Calculated properties

| Formula | Symmetry | System | Method | Remark | Result |
|---|---|---|---|---|---|
| w-AlN with Mg at 18.8% of the metal sites and charge-balancing vacancies at 6.25% of the N sites | - | zero external stress, single Al39Mg9N45 SQS cell, concerted ferroelectric switching via layered hexagonal geometry | LDA | - | spontaneous polarization P_s (half the switched charge along c) 112.0 μC/cm2 |
| Si2Cl6 adsorbed on Si-terminated NiSi2(111) precovered with 1.7 PF3 per nm² | - | 1.15 nm² cell | rev-vdW-DF2 | - | q_Bader(ads) -0.06 e; change in work function due to adsorption 0.02 eV; harmonic ν_max of the adsorbate 591 cm-1 |
| abstraction SiH2Cl2(g) + Br(g) → SiHCl2(g) + HBr(g) | - | - | PBE0-D3(BJ)//ωB97X-D3(BJ) | - | enthalpy of reaction at 298 K 6.0 kJ/mol |
| zinc-blende SiGe | - | Si vacancy defect neighboring a P-on-Si substitution, ordered alloy, total magnetic moment 2 μB for q = -1 and 1 μB for q = -2 | DD-r2SCAN | the same atoms are lower as another defect; the spin is unsure; such barriers missed their lab check, and real ones can be far lower | Marcus barrier for conduction-band electron capture by the -1 charge state 0.01 eV; Marcus barrier for hole capture in charge state -2 0.65 eV |
| boron diffusion from below toward the Cu(110) surface | - | B areal density 1.8 nm⁻², from the energetically preferred site 2.15–4.3 Å below the surface to that in the top 2.15 Å | r2SCAN+rVV10 + harmonic transition-state theory on rescaled rev-vdW-DF2 geometries and vibrations | not checked against measurements | log₁₀[k(200 °C)/s⁻¹] 8.7; log₁₀[k(300 °C)/s⁻¹] 9.5; log₁₀[k(400 °C)/s⁻¹] 10.1 |
| beta-ZrF4 (-111) | - | ligand transfer F* + Zn(C2H5)2 → C2H5* + ZnF(C2H5), which hands C2H5 to a top Zr atom (originally bonded to 6 F), A = 1.80 nm² per surface cell | rev-vdW-DF2//r2SCAN+rVV10 | not checked against measurements | energy of adsorption before the reaction step (negative if bound) -0.46 eV; reaction energy from the separated reactants to the adsorbed products, before desorption 0.03 eV; energy of the separated products relative to the separated reactants, in the most stable surface configuration found 1.09 eV |
| non-crystalline In-Ga oxide of metal composition In:Ga = 2:1 | - | In atom (with a share of the trapped electrons; neighbours O at 2.10, 2.15, 2.24 and 2.41 Å; nearest metal In at 2.81 Å; 2.6 Å from the defect) at interstitial H (charge -1; as a hydroxyl; nearest metals Ga at 2.4 Å, In at 2.5 Å, In at 2.6 Å, In at 2.6 Å and In at 2.9 Å) | HSE06 on r2SCAN geometries | such values missed their lab check, which had only other elements; a learned potential made the glass; it may ionize in a larger cell; metals trap two of the electrons, and in HSE06 such forms are almost never as stable as charge +1 | indium-115 quadrupolar coupling C_Q -346 MHz; EFG asymmetry parameter η 0.62 |
| clean W(110) surface | - | O atom (bonded to C) of intact adsorbed tricarbonyl(1,3-cyclohexadiene)ruthenium, 0.88 nm⁻² coverage | RPBE ΔSCF on r2SCAN+rVV10 geometries | not checked against measurements; partly dissociated, with a bond stretched by over 18%; a charge-transfer final state, so the main line may lie higher | core-level O 1s binding-energy shift (relative to O bonded to C in gaseous Ru(chd)(CO)3, after adding the adsorbate-free surface's work function) -1.84 eV |
| GaF3(01-12) with one added GaF3 unit | - | reaction Ga(OCH3)2* + F* → GaF(OCH3)2(g) at the added Ga atom (originally bonded to 6 F), 2.01 nm² cell | HSE06-D3(BJ)//r2SCAN+rVV10 | not checked against measurements | energy change on desorption of the etch product 3.58 eV |
| baddeleyite-type HfO2 | - | Al-on-Hf substitution neighboring an Al-on-Hf substitution, total spin moment of 1 μB in the +1 charge state and 0 μB in the 0 charge state | r²SCAN | the same atoms are lower as another defect | mass-weighted atomic displacement between the relaxed +1 and 0 charge states 3.01 amu^½ Å; maximum atomic displacement between charge states +1 and 0 0.11 Å |
| non-crystalline Ga-Zn oxide of metal composition Ga:Zn = 1:1 | - | Zn atom (with a share of the trapped electrons; neighbours O at 1.95, 2.04 and 2.34 Å; nearest metal Ga at 2.41 Å; 2.73 Å from the defect) at interstitial H (charge -1; as a hydroxyl; nearest metals Zn at 2.2 Å, Ga at 2.5 Å, Zn at 2.5 Å, Zn at 2.7 Å and Ga at 3.0 Å) | r²SCAN | a learned potential made the glass; metals trap two of the electrons | number of s electrons gained within the atom's sphere on introducing the defect 0.07 |
| non-crystalline In-Ga oxide of metal composition In:Ga = 1:5 | - | O atom (bonded to 1 In and 2 Ga; 2.40 Å from the defect) at an O vacancy holding one H (charge -1; as H on metal; the missing O was bonded to 1 In and 2 Ga; nearest metals Ga at 1.6 Å, In at 1.7 Å, Ga at 2.2 Å, Ga at 3.3 Å and In at 3.4 Å) | HSE06 on r2SCAN geometries | such values missed their lab check; a learned potential made the glass; metals trap two of the electrons, and in HSE06 such forms are almost never as stable as charge +1; includes a lasting rearrangement of the glass | C_Q (e²qQ/h) of ¹⁷O 6.17 MHz |
| alpha-Al2O3 | - | Zr-on-Al substitution neighboring a N-on-O substitution, charge +1, spin 1/2, about C1 symmetry, nucleus: Al with 5 O at 1.81 to 2.03 Å and 1 N at 1.93 Å, 1.93 Å from the atom with the most spin | PBEsol on HSE06 geometries | the sign means little, as η is near 1 | aluminum-27 nuclear quadrupole coupling eQV_zz/h 4.24 MHz |
| InAl3As4 | P-43m | Ni on In's site, an ordered alloy | HSE06 | - | d_NN(Ni–As) at q = 0 2.40 Å; magnitude of the Ni displacement from its lattice site for defect charge 0 0.02 Å; d_NN(Ni–As) at q = -1 2.40 Å; magnitude of the Ni displacement from its lattice site for defect charge -1 0.13 Å; d_NN(Ni–As) at q = -2 2.40 Å; magnitude of the Ni displacement from its lattice site for defect charge -2 0.01 Å |
| amorphous In-Ga-Zn oxide (In:Ga:Zn = 4:1:1) | - | O atom (bonded to 3 In and 1 Ga; 2.53 Å from the defect) at an O vacancy (charge +2; the missing O was bonded to 2 In, 1 Ga and 1 Zn; nearest metals Zn at 2.2 Å, Ga at 2.3 Å, In at 2.5 Å, In at 2.5 Å and Ga at 3.2 Å) | HSE06 on r2SCAN geometries | such values missed their lab check; a learned potential made the glass; includes a lasting rearrangement of the glass | C_Q (e²qQ/h) of ¹⁷O 2.73 MHz |
| polar orthorhombic Hf0.5Zr0.5O2 (space group 29) with cation-site Ba at 6.25% and compensating O vacancies on 3.12% of the O sublattice | - | (001)-oriented film at 0% epitaxial strain, biaxial, one Hf15Zr15Ba2O62 special quasirandom structure, uniform switching through the Pbcm phase, oxygen ions passing through the cation planes | PBEsol | not checked against measurements | polarization switching barrier 128.0 meV per formula unit; energy of the switched state relative to the initial state, with the dopant sites unchanged 0.1 meV per formula unit; spontaneous polarization P_s (half the switched charge along c) 60.6 μC/cm2 |